Formula	Case	Method	Remark	Result
Ir(111) surface step CH3CH2OH(a) → CH2CH2OH(a) + H(a) (1.9 MeCp/nm² preadsorbed)	slab area 1.61 × 10⁻¹⁴ cm² per cell	optB88-vdW//rev-vdW-DF2	the same calculation in rev-vdW-DF2 missed its lab check on clean surfaces' barriers	Ea from the adsorbed reactant 0.96 eV; reverse activation barrier from the separately adsorbed products 1.01 eV
*(CH3)2NNH2 → *CH3N(CH2)NH2 + *H on Mo(110) predosed with bromine to 5.3 atoms nm⁻²	slab area 1.12 × 10⁻¹⁴ cm² per cell	optB88-vdW//rev-vdW-DF2	the same calculation in rev-vdW-DF2 missed its lab check on clean surfaces' barriers	Ea from the adsorbed reactant 0.62 eV; transition-state energy relative to that on the clean surface, both referenced to the gas phase 0.63 eV
CH3CH(CH3)OH* → CH3C(CH3)OH* + H* on Cp-precovered Ru(0001) (1.9 Cp/nm²)	slab area 1.59 × 10⁻¹⁴ cm² per cell	optB88-vdW//rev-vdW-DF2	the same calculation in rev-vdW-DF2 missed its lab check on clean surfaces' barriers	Ea from the adsorbed reactant 1.06 eV
elementary step AlHF* → AlF* + H* on D0₂₃-type ZrAl3(110) with Al termination	-	optB88-vdW//rev-vdW-DF2	the same calculation in rev-vdW-DF2 missed its lab check	Ea from the adsorbed reactant 0.39 eV
the reaction CF3C(O)CC(CF3)O* → CF2C(O)CC(CF3)O* + F* on Al/Cu-terminated θ-CuAl2(101)	-	RPBE//rev-vdW-DF2	-	Ea from the adsorbed reactant 0.35 eV
reaction [CH3][N]1[SiH]2[N]([CH3])[C]12[CH3]* → [CH3][N]1[Si]2[N]([CH3])[C]12[CH3]* + H* on Co(0001)	-	optB88-vdW//rev-vdW-DF2	the same calculation in rev-vdW-DF2 missed its lab check; it probably has a faster way to split	Ea from the adsorbed reactant 0.01 eV; transition-state energy referenced to the vapor-phase reactant -3.32 eV
the reaction RhF6* → RhF5* + F* on Rh(111) precovered with 7.9 CO per nm²	1.01 nm² cell	optB88-vdW//rev-vdW-DF2	the same calculation in rev-vdW-DF2 missed its lab check on clean surfaces' barriers	Ea from the adsorbed reactant 0.72 eV
cleavage of SiH4* into SiH3* + H* on a TaSi2(10-12) slab terminated by Si and pre-covered by 3.9 N(CH3)2 per nm²	slab area 1.53 × 10⁻¹⁴ cm² per cell	rev-vdW-DF2	this method missed its lab check on clean surfaces' barriers; the layer rearranges into a higher form than its reference, and a lower one may exist	Ea from the adsorbed reactant 0.06 eV; transition-state energy referenced to the vapor-phase reactant -0.18 eV; transition-state energy relative to that on the clean surface, both referenced to the gas phase 0.58 eV
the reaction Ni(iPr-dad)2* → Ni(iPr-dad)* + iPr-dad* on Al/Ni-terminated NiAl(110) precovered with 0.6 iPr-dad per nm²	1.64 nm² cell, iPr-dad: 1,4-diisopropyl-1,4-diazabutadiene	rev-vdW-DF2	this method missed its lab check on clean surfaces' barriers; the path may rise further; only an estimate, as no saddle converged	Ea from the adsorbed reactant 1.19 eV
the reaction SiH4* → SiH3* + H* on Ni/Si-terminated NiSi(111) precovered with 0.6 iPr-dad per nm²	1.54 nm² cell, iPr-dad: 1,4-diisopropyl-1,4-diazabutadiene	rev-vdW-DF2	this method missed its lab check on clean surfaces' barriers	Ea from the adsorbed reactant 0.13 eV; reverse activation barrier from the separately adsorbed products 1.38 eV; transition-state energy referenced to the vapor-phase reactant -0.15 eV
the reaction Al(C2H5)2(EtCp)* → Al(C2H5)2* + (EtCp)* on Al-terminated Ni2Al3(10-11)	-	RPBE//rev-vdW-DF2	an adsorbate's ring lies on the surface, and has nearly left its metal; the top lies below the separated reactants or products	Ea from the adsorbed reactant -0.01 eV
the reaction H2* → 2 H* on Al-terminated RuAl(100) precovered with 20.5 H per nm²	1.07 nm² cell	optB88-vdW//rev-vdW-DF2	the same calculation in rev-vdW-DF2 missed its lab check on clean surfaces' barriers	Ea from the adsorbed reactant 1.28 eV; reverse activation barrier from the separately adsorbed products 1.19 eV; transition-state energy referenced to the vapor-phase reactant 0.92 eV; transition-state energy relative to that on the clean surface, both referenced to the gas phase 0.06 eV
the reaction Co(CO)3(NO)* → Co(CO)3* + NO* on Co/Si-terminated CoSi2(110)	-	r2SCAN+rVV10//rev-vdW-DF2	the same calculation in rev-vdW-DF2 missed its lab check; a bond is so stretched that an adsorbate may be little more than its pieces; a ligand is bound by another atom than usual; the saddle has no imaginary mode on a rigid slab; it probably has a faster way to split	Ea from the adsorbed reactant 0.04 eV
reaction AlCl3* → AlCl2* + Cl* on Al-terminated γ-TiAl(110) precovered with 4.4 N(CH3)2 per nm²	slab area 1.37 × 10⁻¹⁴ cm² per cell	RPBE//rev-vdW-DF2	the surface itself rearranges; the layer rearranges into a higher form than its reference, and a lower one may exist; the saddle has no imaginary mode on a rigid slab; the reactant is unbound in this method, so this means little	Ea from the adsorbed reactant 0.60 eV
reaction Si3H8* → SiH3SiH2* + SiH3* on Ru/Si-terminated CsCl-type RuSi(110) precovered with 7.2 Cl per nm²	slab area 0.97 × 10⁻¹⁴ cm² per cell	RPBE//rev-vdW-DF2	the surface itself rearranges; the layer rearranges into a higher form than its reference, and a lower one may exist; it may split as it lands; only an estimate, as no saddle converged	Ea from the adsorbed reactant 0.89 eV
reaction Hf(CH3)(NH2)Cp2* → Hf(CH3)Cp2* + NH2* on Hf/N-terminated HfN(100)	-	r2SCAN+rVV10//rev-vdW-DF2	the same calculation in rev-vdW-DF2 missed its lab check	Ea from the adsorbed reactant 0.85 eV
reaction Sc(cyclo[CCHCHCHCH])CpCl* → ScCpCl* + cyclo[CCHCHCHCH]* on Sc/Si-terminated ScSi(010) (axes c < a < b)	-	RPBE//rev-vdW-DF2	the saddle has no imaginary mode on a rigid slab; DFT didn't follow the whole path	Ea from the adsorbed reactant 0.96 eV
reaction Ta(N(CH3)2)5(NH)* → Ta(HN(CH3)2)(N(CH3)2)4N* on N-terminated ε-TaN(10-11)	-	r2SCAN+rVV10//rev-vdW-DF2	the same calculation in rev-vdW-DF2 missed its lab check; only an estimate, as no saddle converged	Ea from the adsorbed reactant 1.33 eV
reaction Co(iPr-dad)2* → Co(CH3CH(CH3)NCHCNCH(CH3)CH3)(iPr-dad)* + H* on Co/Si-terminated CoSi(100) precovered with 5.1 Cl per nm²	1.56 nm² cell, iPr-dad: 1,4-diisopropyl-1,4-diazabutadiene	rev-vdW-DF2	this method missed its lab check on clean surfaces' barriers; the barrier may be far too high, as the path may not begin at the reactant's lowest pose	Ea from the adsorbed reactant 0.76 eV
the reaction Si2Cl6* → SiCl2SiCl3* + Cl* on Si-terminated PtSi(011) (axes b < a < c) precovered with 3.8 PF3 per nm²	1.58 nm² cell	optB88-vdW//rev-vdW-DF2	the same calculation in rev-vdW-DF2 missed its lab check on clean surfaces' barriers; the layer has a lower arrangement that the search missed; the surface itself rearranges; DFT didn't follow the whole path	Ea from the adsorbed reactant 0.71 eV; transition-state energy referenced to the vapor-phase reactant 0.00 eV
PF2O(ads) → PFO(ads) + F(ads) on the Pt(111) surface	-	RPBE//rev-vdW-DF2	-	Ea from the adsorbed reactant 1.74 eV
the reaction Mo(C6H6)2* → Mo(C6H6)* + C6H6* on Si-terminated tetragonal MoSi2(112) precovered with 1.2 C6H6 per nm²	1.65 nm² cell	r2SCAN+rVV10//rev-vdW-DF2	the same calculation in rev-vdW-DF2 missed its lab check on clean surfaces' barriers; an adsorbed state may be short-lived; the path may rise further; only an estimate, as no saddle converged	Ea from the adsorbed reactant 0.01 eV
splitting of surface-bound SiHCl3 into surface-bound SiCl3 and one hydrogen adatom on the Si termination of C54-TiSi2(111) precovered with CH3 at an areal density of 8.8 nm⁻²	slab area 1.36 × 10⁻¹⁴ cm² per cell	optB88-vdW//rev-vdW-DF2	the same calculation in rev-vdW-DF2 missed its lab check on clean surfaces' barriers; the surface itself rearranges; the barrier may be too high, as the path starts above the reactants' lowest state; the layer rearranges into a higher form than its reference, and a lower one may exist; may include a further rebuilding of the surface; a lower path, on which other bonds change too, may exist; the barrier may be too low, as DFT didn't follow the whole path	Ea from the adsorbed reactant 1.65 eV
the reaction Cu(CF2C(O)CHC(CF3)O)* → Cu* + CF2C(O)CHC(CF3)O* on Al/Cu-terminated η2-CuAl(001) (axes b < c < a)	-	optB88-vdW//rev-vdW-DF2	the same calculation in rev-vdW-DF2 missed its lab check; DFT didn't follow the whole path	Ea from the adsorbed reactant 0.47 eV